First-principles data

Formula & Symmetry & Case & Method & E$_{int}$ of the pair (< 0 for attraction) [eV] \\
\hline
YCd$_{7}$Se$_{8}$ & P4/mmm, no. 123 & far pair & PET-OMat-S (machine-learned potential) & 0.443 \\